Calculated properties

Cs3RbSn4Bi4 [Cm] by DFT (r2SCAN) => energy of mixing from CsSnBi and RbSnBi in the P63mc structure 1.102 meV/atom